First-principles data

Formula  Case  Method  Remark  Result
HN(CH3)2 adsorbed on Co(0001)  -  optB88-vdW//rev-vdW-DF2  the same calculation in rev-vdW-DF2 missed its lab check  adsorption energy (negative if bound) -1.15 eV; formation energy (against CH4(g), NH3(g) and H2(g)) 0.73 eV
GaMe3 adsorbed on a free monolayer of WSe2  adsorbed without dissociation, 0.66/nm²  rev-vdW-DF2//r2SCAN+rVV10  not checked against measurements  adsorption energy (negative if bound) -0.45 eV
aniline adsorbed on hydroxylated hexagonal La2O3(0001), with 10.0 OH per nm²  adsorbed without dissociation, 0.83/nm²  r2SCAN+rVV10  not checked against measurements; one of several forms of this termination; the surface is metastable, as it has a lower form; a bond of the surface opens  adsorption energy (negative if bound) -1.11 eV
AlMe3 adsorbed on α-cristobalite SiO2(101) with 4.9 single silanols per nm²  adsorbed without dissociation, 0.61/nm²  r2SCAN+rVV10  this method missed its lab check; counts from the monomer, though the vapour can be largely dimers  adsorption energy (negative if bound) -1.14 eV